Simulation summary

crystal; case; method; remark; mean static electronic polarizability volume α′ [Å^3]
gaseous FeH; name: iron monohydride; ωB97M-V without VV10//ωB97X-D3(BJ); not checked against measurements; 8.41
gaseous Si(NH3); name: amminesilicon; ωB97M-V without VV10//ωB97X-D3(BJ); not checked against measurements; 9.84
gaseous GaH3(SMe2); name: (dimethyl sulfide)trihydridogallium; ωB97M-V without VV10//ωB97X-D3(BJ); not checked against measurements; 12.4
gaseous SiCl3; name: silicon trichloride; ωB97M-V without VV10//ωB97X-D3(BJ); not checked against measurements; 10.3
gaseous CH2SiH3; name: silylmethyl radical; ωB97M-V without VV10//ωB97X-D3(BJ); not checked against measurements; 6.27
gaseous BCl(NMe3); name: chloro(trimethylamine)boron; ωB97M-V without VV10//ωB97X-D3(BJ); not checked against measurements; 13.0
gaseous Te(vinyl); name: vinyltellurium; ωB97M-V without VV10//ωB97X-D3(BJ); not checked against measurements; 10.1
gaseous MgHCl; name: chlorohydridomagnesium; ωB97M-V without VV10//ωB97X-D3(BJ); not checked against measurements; 6.26
gaseous Cu(OAc); name: (acetato)copper; ωB97M-V without VV10//ωB97X-D3(BJ); not checked against measurements; 7.58
gaseous SiF3(NEt2); name: (diethylamino)trifluorosilane; ωB97M-V without VV10//ωB97X-D3(BJ); not checked against measurements; 11.8
gaseous GaBr3(NHMe2); name: tribromo(dimethylamine)gallium; ωB97M-V without VV10//ωB97X-D3(BJ); not checked against measurements; 18.9
gaseous NiCl(NH2); name: amidochloronickel; ωB97M-V without VV10//ωB97X-D3(BJ); not checked against measurements; 8.26